First-principles data

Task: estimate the r2SCAN+rVV10 result for tetragonal LaCoSi (lanthanum cobalt silicide) (#129).
Answer: highest spin moment in any atom-centred sphere 0.84 μ_B

Task: estimate the r2SCAN meta-GGA result for orthorhombic Cr₃NiB₆ (chromium nickel boride) (#38).
Answer: highest spin moment in any atom-centred sphere 1.90 μ_B

Task: estimate the r2SCAN+U result for monoclinic Mo₂O₁₅P₄ (#14).
Answer: highest spin moment in any atom-centred sphere 0.43 μ_B and energy of the most stable non-altermagnetic spin configuration with respect to the most stable altermagnetic one -1.9 meV per magnetic atom

Task: estimate the r2SCAN meta-GGA result for CrMnPt2 (Pmmm).
Answer: highest spin moment in any atom-centred sphere 3.94 μ_B

Task: estimate the r2SCAN meta-GGA result for tetragonal RaLa₂FeS₅ (radium lanthanum iron sulfide) (#140).
Answer: highest spin moment in any atom-centred sphere 3.25 μ_B

Task: estimate the r2SCAN+U result for Li5CrO4 (P2/m).
Answer: highest spin moment in any atom-centred sphere 2.46 μ_B

Q: What does r2SCAN meta-GGA give for orthorhombic TaNb₆V intermetallic (#65)?
A: The highest spin moment in any atom-centred sphere is 1.63 μ_B.

Task: estimate the r2SCAN meta-GGA result for tetragonal Y₂CoPt₃Ge₄ (yttrium cobalt platinum germanide) (#115).
Answer: highest spin moment in any atom-centred sphere 1.48 μ_B

Task: estimate the r2SCAN+U result for triclinic K₂CuCr₂O₈·2H₂O (#2).
Answer: highest spin moment in any atom-centred sphere 0.75 μ_B

Task: estimate the r2SCAN meta-GGA result for trigonal CuEuO₆Te (#163).
Answer: highest spin moment in any atom-centred sphere 6.00 μ_B and energy of the most stable non-altermagnetic spin configuration with respect to the most stable altermagnetic one -10 meV per magnetic atom

Task: estimate the r2SCAN meta-GGA result for monoclinic Sc₃Fe₂Si₄ (scandium iron silicide) (#12).
Answer: highest spin moment in any atom-centred sphere 1.66 μ_B

Task: estimate the r2SCAN+U result for monoclinic BaCoLaO₆Ta (#8).
Answer: highest spin moment in any atom-centred sphere 2.63 μ_B

Q: What does r2SCAN+U+rVV10 give for monoclinic Br₆Cl₂In₂Mn (#12)?
A: The highest spin moment in any atom-centred sphere is 4.51 μ_B.

Q: What does r2SCAN+rVV10 give for Pd2VSe3 (P21/m)?
A: The highest spin moment in any atom-centred sphere is 0.52 μ_B.

Q: What does r2SCAN meta-GGA give for tetragonal CrIrPt intermetallic (#107)?
A: The highest spin moment in any atom-centred sphere is 2.44 μ_B.

Q: What does r2SCAN meta-GGA give for trigonal IMnO₆Tl (#149)?
A: The highest spin moment in any atom-centred sphere is 2.48 μ_B.

Task: estimate the r2SCAN meta-GGA result for orthorhombic OPPuSi (#26).
Answer: highest spin moment in any atom-centred sphere 4.78 μ_B and energy of the most stable non-altermagnetic spin configuration with respect to the most stable altermagnetic one -58 meV per magnetic atom

Task: estimate the r2SCAN meta-GGA result for monoclinic Mg₂MnTi₂S₆ (magnesium manganese titanium sulfide) (#12).
Answer: highest spin moment in any atom-centred sphere 4.24 μ_B

Task: estimate the r2SCAN meta-GGA result for tetragonal NiPt₉In₂ intermetallic (#123).
Answer: highest spin moment in any atom-centred sphere 1.21 μ_B

Q: What does r2SCAN+U give for Cs2CeV3F12 (R-3m)?
A: The highest spin moment in any atom-centred sphere is 2.02 μ_B.

Q: What does r2SCAN meta-GGA give for tetragonal Y₄Fe₃Al₁₆ intermetallic (#123)?
A: The highest spin moment in any atom-centred sphere is 1.84 μ_B.

Task: estimate the r2SCAN+U result for triclinic Ag₂ZnNiF₆ (silver zinc nickel fluoride) (#2).
Answer: highest spin moment in any atom-centred sphere 1.75 μ_B

Task: estimate the r2SCAN meta-GGA result for Sc2CoCuIn4 (Amm2).
Answer: highest spin moment in any atom-centred sphere 0.81 μ_B

Task: estimate the r2SCAN meta-GGA result for AgScF5 (Immm).
Answer: highest spin moment in any atom-centred sphere 0.58 μ_B

Q: What does r2SCAN meta-GGA give for monoclinic Mn₂RhSe₄ (manganese rhodium selenide) (#8)?
A: The highest spin moment in any atom-centred sphere is 4.13 μ_B.

Q: What does r2SCAN meta-GGA give for tetragonal Mn₂Pd₃ intermetallic (#139)?
A: The highest spin moment in any atom-centred sphere is 4.08 μ_B.
In experiments on Mn2Pd3 (phase not stated), the ordered moment is 4.3 μB (for Mn, neutron diffraction).

Task: estimate the r2SCAN+U result for orthorhombic BNi₂O₄ (#62).
Answer: highest spin moment in any atom-centred sphere 1.61 μ_B and energy of the most stable non-altermagnetic spin configuration with respect to the most stable altermagnetic one -9.7 meV per magnetic atom

Q: What does r2SCAN meta-GGA give for tetragonal FeRuP (iron ruthenium phosphide) (#129)?
A: The highest spin moment in any atom-centred sphere is 2.64 μ_B.

Task: estimate the r2SCAN meta-GGA result for tetragonal FeRuRh₂Ir₄ intermetallic (#123).
Answer: highest spin moment in any atom-centred sphere 3.10 μ_B

Task: estimate the r2SCAN meta-GGA result for monoclinic CeCoOSe₂ (#12).
Answer: highest spin moment in any atom-centred sphere 2.33 μ_B

Q: What does r2SCAN meta-GGA give for Na4IrO4 (I4/m)?
A: The highest spin moment in any atom-centred sphere is 1.17 μ_B.

Task: estimate the r2SCAN+U result for CuPd3F9 (Cc).
Answer: highest spin moment in any atom-centred sphere 0.76 μ_B and energy of the most stable non-altermagnetic spin configuration with respect to the most stable altermagnetic one -2.1 meV per magnetic atom